Within HSE, trigonal BiAlCsH (#156) is found to have a calculated band gap of 1.2 eV.
trigonal Al₄In₂P₃As₃ (#156) was studied in PBEsol+D3(BJ), where its calculated band gap equals 1.2 eV.
tetragonal Ag₂MgSiSe₄ (#121) was studied in LDA, where its calculated band gap equals 0.6 eV.
triclinic InLi₂RbBr₅Cl (#1) (at 1 GPa) was studied in DD-r²SCANH, where its calculated band gap equals 5.9 eV.